Computed values

Q: What does r2SCAN meta-GGA give for Hg5Se4Te (space group Immm)?
A: The enthalpy of formation is -0.09 eV per atom.

Task: estimate the r2SCAN meta-GGA result for InGa3PSb3 (space group P3m1).
Answer: enthalpy of formation -0.19 eV per atom

Task: estimate the r2SCAN meta-GGA result for Ca2AgSbS4 (space group Imma) (Imma site ordering, fraction of unlike pairs = 62%).
Answer: enthalpy of formation -1.26 eV per atom

Task: estimate the r2SCAN meta-GGA result for CaPdAgSn2 (space group I-4m2).
Answer: enthalpy of formation -0.46 eV per atom